First-principles data

We ran GGA-PBEsol on Ti2NbSi2 in P4/mbm and found that its reflectance at 589 nm is 51.30 %, its refractive index at 589 nm is 3.636, its extinction coefficient at 589 nm is 2.894, its refractive index at 193 nm is 1.842 and its extinction coefficient at 193 nm is 2.574.
When the YPd<sub>2</sub>Sn<sub>2</sub> (100) surface in P4/nmm (4.4-Å-thick slab) is calculated with rev-vdW-DF2, the work function is 4.22 eV.
When B<sub>C</sub> in a sheet of Sc<sub>4</sub>C<sub>2</sub>F<sub>3</sub> (1 out of 8) is calculated with r²SCAN, the lattice constant a is 3.303 Å, the height between the outermost atoms is 10.31 Å, the mean distance from the doped site to its 6 nearest neighbours is 2.299 Å and the change in area per atom is 1.171 %.
When the Ti<sub>2</sub>Al<sub>3</sub> (100) surface in I4/mmm (5.6-Å-thick slab) is calculated with r²SCAN, the work function is 3.59 eV.
We ran HSE03 on SrPdP in P6<sub>3</sub>/mmc and found that its calculated band gap is 0.00 eV.
We ran PBEsol+D3(BJ) on the Be<sub>3</sub>ZnCd<sub>2</sub>Se<sub>3</sub>Te<sub>3</sub> (10-10) surface in P31m (18.3-Å-thick slab) and found that its ionization energy is 5.37 eV.
We ran optB86b-vdW on the PdCo<sub>2</sub>NiGe<sub>2</sub> (11-20) surface in P3m1 (4.0-Å-thick slab) and found that its density of states within about 0.2 eV of the Fermi level is 0.987 states/eV per atom, its spin polarisation near the Fermi level is -47.46 % and its largest spin moment on one atom is 1.519 μB.
When L21 InAu2Dy is calculated with HISS, the calculated band gap is 0.00 eV.
We ran HSE on Y<sub>6</sub>Cu<sub>18</sub>ZnGa<sub>11</sub> in R32 and found that its density of states within about 0.4 eV of the Fermi level is 0.382 states/eV per atom.
When Nb<sub>2</sub>Ir<sub>9</sub>Rh in P4/mmm is calculated with r²SCAN, the lattice constant a is 3.879 Å and the lattice constant c is 11.64 Å.
When Zr substituting for Ti in Ti2Rh6B in Fm-3m (1 in 8) is calculated with GGA-PBEsol, the density of states within about 0.4 eV of the Fermi level is 0.540 states/eV per atom.
When the LiMgPdSn (110) surface in F-43m (4.5-Å-thick slab) is calculated with GGA-PBEsol, the work function is 3.88 eV.